Compound & Symmetry & Theory & Re(ε) at 633 nm & ε2 at 633 nm \\
\hline
MgCu₂Zn₆ & Immm & DFT-r2SCAN & -14 & 24 \\
SrSeBr & Cmce & r2SCAN+rVV10 & 0.13 & 0.52 \\
Ca2AgIn & Fm-3m & DFT-r2SCAN & -1.9 & 4.5 \\
NbNi₁₅Sn₄ & P4/mmm & DFT-r2SCAN & -10 & 23 \\
Ti₃Ta₃Sb₂ & R32 & DFT-r2SCAN & 3.9 & 23 \\
HfSbAs & P4/nmm & DFT-r2SCAN & 9.6 & 29 \\
Mg₄PdGa & I422 & DFT-r2SCAN & -18 & 17 \\
CoNiPd₆ & P4/mmm & DFT-r2SCAN & -16 & 21 \\
NbFeB4 & P6/mmm & DFT-r2SCAN & 4.1 & 29 \\
Y₅Ru₄In & P4/mmm & DFT-r2SCAN & -1.9 & 13 \\
CaPdAu4 & F-43m & DFT-r2SCAN & -10 & 14 \\
SrAu₃Ge & P4/nmm & DFT-r2SCAN & -7.6 & 18 \\